| crystal | case | method | shortest Ni–S separation, defect charge 0 [angstrom] | Ni dopant offset from the lattice site at q = 0 [angstrom] | shortest Ni–S separation, defect charge -1 [angstrom] | Ni dopant offset from the lattice site at q = -1 [angstrom] |
|---|---|---|---|---|---|---|
| sphalerite (zinc sulphide) | Ni$_{Zn}$ | HSE06 hybrid DFT | 2.30 | 0.11 | 2.29 | 0.05 |